V_O with added N near the a-Al2O3/a-InGaZn4O7 interface, 1.0 Å into the amorphous InGaZn4O7 from interface 1 | r²SCAN (remark: one site in one model; not checked against measurements) | N binding energy at fixed charge state q = 0 (free-atom reference, positive = bound) 5.17 eV
near-interfacial V_O defect with one N atom added, a-SiO2 on a-InGaZnO4, model #2, 0.5 Å into the amorphous SiO2 from interface 2 | r²SCAN (remark: one site in one model; not checked against measurements) | N binding energy at fixed charge state q = +1 (free-atom reference, positive = bound) 4.46 eV
V_O with added N near the a-Al2O3/a-InGa3Zn2O8 interface, 1.2 Å into the amorphous Al2O3 from interface 1 | HISS (remark: one site in one model; not checked against measurements) | N binding energy at fixed charge state q = 0 (free-atom reference, positive = bound) 5.23 eV | binding energy with respect to atomic N (positive = exothermic binding) at EF = EC of amorphous InGa3Zn2O8 6.33 eV
V_O with added N near the a-Al2O3/a-InGaZnO4 interface, 1.2 Å into the amorphous Al2O3 from interface 1 | HISS (remark: one site in one model; includes a wider rearrangement of the stack; not checked against measurements) | N binding energy at fixed charge state q = +1 (free-atom reference, positive = bound) 2.96 eV | N binding energy at fixed charge state q = 0 (free-atom reference, positive = bound) 4.97 eV